First-principles data

[rev-vdW-DF2] SiO2(101) (α-cristobalite, 4.9 single silanols/nm²), band of the O-H stretch of weakly hydrogen-bonded OH bonded to Si (the lower in wavenumber of 2 such; 2 modes per cell) at the reacting site before the step O-H* + Mo(NMe2)4 → O-Mo(NMe2)3* + HNMe2, 1.6 nm² supercell (remark: such values missed their lab check in r2SCAN+rVV10): intensity-weighted average harmonic wavenumber = 3539 cm⁻¹